First-principles data

DFT-PBE predicts that Cd2Hg2TeSSe2 (space group Pm) has a mixing energy relative to CdHgSSe and CdHgTeSe in the R3m structure of 9.473 meV/atom.

DFT-PBEsol predicts that Cd4Hg4Te3SSe4 (space group R3m) has a mixing energy relative to CdHgSSe and CdHgTeSe in the R3m structure of 6.405 meV/atom.